Calculated properties

[PBEsol] Co₃NiSi₈ (cobalt nickel silicide) (space group I4/mmm), under biaxial strain of -2% in the (001) plane: density of states within about 0.4 eV of the Fermi level = 0.264 states/eV per atom
[PBEsol] BaHfAu₈Sb₄ (barium hafnium gold antimonide) (space group C2/m): density of states within about 0.4 eV of the Fermi level = 0.425 states/eV per atom
[PBEsol] Zr4Nb2C3N3 (space group P-3m1), +3.6% uniaxial strain along [11-20]: density of states within about 0.4 eV of the Fermi level = 0.302 states/eV per atom, energy relative to the unstrained cell = 18.63 meV/atom, uniaxial stress, positive in tension = 13.71 GPa
[PBEsol] Ti-Ta-Al compound TiTaAl₂ (space group Amm2), under biaxial strain of -1% in the (010) plane: density of states within about 0.4 eV of the Fermi level = 0.639 states/eV per atom, energy relative to the unstrained cell = 3.335 meV/atom, mean in-plane stress, positive in tension = -3.136 GPa
[PBE] CoPtNi4Cu2 (space group P3m1), at 5 GPa: density of states within about 0.4 eV of the Fermi level = 1.165 states/eV per atom, spin polarisation near the Fermi level = -63.03 %, largest spin moment on one atom = 1.707 μB
[vdW-DF-cx] Zn₂Cd₃Sn₃O₈ (zinc cadmium tin oxide) (space group P4mm), at p = 3 GPa: density of states within about 0.4 eV of the Fermi level = 0.223 states/eV per atom
[PBEsol] ordered NiGe₀.₁₂₅Si₀.₈₇₅ (space group Pm), under biaxial strain of -1% in the (100) plane: density of states within about 0.4 eV of the Fermi level = 0.288 states/eV per atom, energy relative to the unstrained cell = 2.428 meV/atom, mean in-plane stress, positive in tension = -3.247 GPa
[r2SCAN] Sb3B5N8 (space group P3m1), on the lattice of Al3B5N8: density of states within about 0.4 eV of the Fermi level = 0.090 states/eV per atom
[PBE] TiV₂NbSi₈ (titanium vanadium niobium silicide) (space group Pmm2), under biaxial strain of +1% in the (001) plane: density of states within about 0.4 eV of the Fermi level = 0.557 states/eV per atom, energy relative to the unstrained cell = 2.616 meV/atom, mean in-plane stress, positive in tension = 2.922 GPa
[rVV10] ordered W₀.₅Mo₀.₅Te₂ (space group P2₁/m), under biaxial strain of +2.4% in the (001) plane, other dimensions fixed: density of states within about 0.4 eV of the Fermi level = 0.369 states/eV per atom, mean in-plane stress, positive in tension = 3.429 GPa
[PBE] Ti₃Co₃SiGe₂ (space group P6̄2c): density of states within about 0.4 eV of the Fermi level = 0.776 states/eV per atom, spin polarisation near the Fermi level = 2.90 %, largest spin moment on one atom = 0.172 μB, energy relative to the P-6 order = 2.795 meV/atom
[r2SCAN] WPtSi (space group Pnma): density of states within about 0.4 eV of the Fermi level = 0.516 states/eV per atom
[PBE] Ta₃Nb₃V₂N₈ (tantalum niobium vanadium nitride) (space group P3m1), [112̄0] axis strained uniaxially by -3%: density of states within about 0.4 eV of the Fermi level = 0.119 states/eV per atom
[LDA] Mo (space group I4/mmm): density of states within about 0.4 eV of the Fermi level = 0.913 states/eV per atom
[optB88-vdW] Ti2TaRu3 (space group Cmmm) (remark: doubtful): density of states within about 0.4 eV of the Fermi level = 0.598 states/eV per atom
[LDA] Mo3VS7Se (space group P3m1), -1.5% biaxial strain in the (0001) plane: density of states within about 0.4 eV of the Fermi level = 0.228 states/eV per atom, largest spin moment on one atom = 0.002 μB